First-principles data

Rb2Al2V2O9 (rubidium aluminum vanadium oxide) (P-1) by hybrid DFT (HSE06) → computed energy band gap 5.15 eV
LaYAu2Si2 (lanthanum yttrium gold silicide) (P-3m1) by hybrid DFT (HSE06) → computed energy band gap 0.00 eV